Simulation summary

layer of adsorbed CH3C on Al-terminated D0₂₃-ZrAl3(110), cell cross-section 1.47 nm^2; optB88-vdW//rev-vdW-DF2 (remark: not checked against measurements; the surface itself rearranges); E_f per adsorbate at 8.2 nm⁻² (average, referenced to CH4(g) and H2(g)) 2.27 eV; E_f per adsorbate at 8.8 nm⁻² (average, referenced to CH4(g) and H2(g)) 2.34 eV; E_f per adsorbate at 9.5 nm⁻² (average, referenced to CH4(g) and H2(g)) 2.41 eV; E_f per adsorbate at 10.2 nm⁻² (average, referenced to CH4(g) and H2(g)) 2.50 eV
an adlayer of Me-amd on Al/Cu-terminated θ-CuAl2(101), 1.41 nm² cell, Me-amd: N,N'-dimethylacetamidinate; RPBE//rev-vdW-DF2 (remark: not checked against measurements; the surface itself rearranges; at best metastable in rev-vdW-DF2); Ē_f per adsorbate (θ = 3.6 nm⁻², zero of energy: CH4(g), NH3(g), H2(g)) 5.49 eV